When the (001) face of orthorhombic Fe3Pd8 in Cmmm is calculated with r2SCAN, the γ_surf is 1.85 J m⁻².